compound; space group; experiment; method; lattice constant a [Å]; lattice constant c [Å]
tin tetrafluoride; I4/mmm, #139; a = 4.048, c = 7.93 Å (SnF4 type); HSE; 4.092; 8.374